Simulation summary

## (101)-oriented Ti₃PbO₇ surface (space group P2₁/m)
r²SCAN results
E_surf: 0.72 J/m^2

## (110)-oriented ZnMg₃S₄ surface (space group Pmn2₁)
r²SCAN results
E_surf: 0.59 J/m^2

## (151)-oriented YCa₅Ge₃ surface (space group Cccm)
r²SCAN results
E_surf: 0.82 J/m^2

## (116)-oriented Zn₂Cd₃HgTe₂Se₄ surface (space group P4̄m2)
r2SCAN+rVV10 results
E_surf: 0.41 J/m^2

## (112̄)-oriented α-BaTiP₂O₈ surface
r²SCAN results
E_surf: 0.63 J/m^2

## Ir5Si4 (space group P-1), (100) surface
r²SCAN results
E_surf: 1.53 J/m^2

## (114)-oriented Mg₅Y₆Si₄ surface (space group Immm)
r²SCAN results
E_surf: 0.94 J/m^2

## (011̄2)-oriented AgBa₂Li₂AsTe₂ surface (space group P3̄m1)
r2SCAN+rVV10 results
E_surf: 0.63 J/m^2

## (121)-oriented Ga₈Pt₃Tm₃ surface (space group Immm)
r²SCAN results
E_surf: 1.40 J/m^2

## Ca7Nb2O12 (space group R32), (11-20) surface
r²SCAN results
E_surf: 1.05 J/m^2

## (112)-oriented CoW₄B₄ surface (space group C2/m), spin polarization neglected
r²SCAN results
E_surf: 2.87 J/m^2

## (111)-oriented TiCd₂GeO₆ surface (space group P2₁/c)
r²SCAN results
E_surf: 1.11 J/m^2

## SnGe2O6 (space group P42/mnm), (100) surface
r²SCAN results
E_surf: 1.18 J/m^2

## YPt4Zn (space group F-43m), (210) surface
PBEsol results
E_surf: 1.70 J/m^2

## (0001)-oriented Zr₅Rb₄O₁₂ surface (space group R3̄)
r2SCAN+rVV10 results
E_surf: 0.25 J/m^2

## ThSe (space group I41md), (001) surface
r2SCAN+rVV10 results
E_surf: 1.05 J/m^2